DFT results

Calculations on Sr<sub>2</sub>Pd<sub>12</sub>Ga<sub>7</sub> (P-6) with r2SCAN meta-GGA yield a plasma frequency ω<sub>p</sub> of 2.72 eV, a root mean square (RMS) electron velocity on the Fermi surface of 3.85 ×10⁵ m/s, an interconnect figure of merit ρλ of 27.2 ×10⁻¹⁶ Ω m², an ω<sub>p</sub>,min of 2.57 eV, a max. plasma freq. of 2.99 eV and a ρ<sub>0λ</sub> along the best axis of 23.6 ×10⁻¹⁶ Ω m². With r2SCAN meta-GGA, we obtain for BaZn<sub>4</sub> (I4/mmm) a plasma frequency ω<sub>p</sub> of 4.92 eV, a root mean square (RMS) electron velocity on the Fermi surface of 5.96 ×10⁵ m/s, an interconnect figure of merit ρλ of 13.7 ×10⁻¹⁶ Ω m², an ω<sub>p</sub>,min of 4.38 eV, a max. plasma freq. of 5.17 eV and a ρ<sub>0λ</sub> along the best axis of 12.2 ×10⁻¹⁶ Ω m². With r2SCAN+rVV10, we obtain for TlYbSe<sub>2</sub> (R-3m) a plasma frequency ω<sub>p</sub> of 0.64 eV, a root mean square (RMS) electron velocity on the Fermi surface of 0.90 ×10⁵ m/s, an interconnect figure of merit ρλ of 131 ×10⁻¹⁶ Ω m², an ω<sub>p</sub>,min of 0.57 eV, a max. plasma freq. of 0.67 eV and a ρ<sub>0λ</sub> along the best axis of 117 ×10⁻¹⁶ Ω m². With r2SCAN meta-GGA, we obtain for A15 Nb<sub>3</sub>Te a plasma frequency ω<sub>p</sub> of 4.64 eV, a root mean square (RMS) electron velocity on the Fermi surface of 5.52 ×10⁵ m/s and an interconnect figure of merit ρλ of 12.9 ×10⁻¹⁶ Ω m².